With DFT (r2SCAN), we obtain for Pr₁₂Re₅C₁₅ (P6̄2m) a mean atomic volume of 18.0 A^3/atom.